harmonic transition-state theory on r²SCAN+rVV10//rev-vdW-DF2 gives the reaction MoH2(Cp)* → MoH(Cp)* + H* on Mo(321) (remark: the same calculation in rev-vdW-DF2 missed its lab check on barriers; the barrier may be far too high, as the path may not begin at the reactant's lowest pose) a log10 kf(200 °C) in s⁻¹ of 8.1, a log10 kf(300 °C) in s⁻¹ of 9.2, a log10 kf(400 °C) in s⁻¹ of 10.0 and a log10(k_rev/s⁻¹) at 300 °C, per site at unit coverages of 7.4.